First-principles data

Compound; System; Functional; Remark; Result
cyclo[C(CH)CCCCHCH]* + * → cyclo[C(C)CCCCHCH]* + H* over Ru(101̄5); -; harmonic transition-state theory on optB88-vdW//rev-vdW-DF2; the same calculation in rev-vdW-DF2 missed its lab check on barriers; "decadic logarithm of the forward rate coefficient in s⁻¹ at 200 °C 7.2; decadic logarithm of the forward rate coefficient in s⁻¹ at 300 °C 8.3; decadic logarithm of the forward rate coefficient in s⁻¹ at 400 °C 9.1; log10 of the backward rate constant in site⁻¹ s⁻¹ at 300 °C and unit coverages 7.7"
surface reaction BH₃(ads) + F(ads) → BH₂(ads) + HF(ads) on Mo(110) bearing 10.7 preadsorbed F per nm²; supercell area of 1.12 nm²; harmonic transition-state theory on optB88-vdW//rev-vdW-DF2; "the same calculation in rev-vdW-DF2 missed its lab check on clean surfaces' barriers; the layer rearranges into a higher form than its reference, and a lower one may exist; the layer has a lower arrangement that the search missed"; "log10 of the forward rate constant in site⁻¹ s⁻¹ at 200 °C and unit coverages -5.0; log10 of the forward rate constant in site⁻¹ s⁻¹ at 300 °C and unit coverages -1.8; log10 of the forward rate constant in site⁻¹ s⁻¹ at 400 °C and unit coverages 0.5"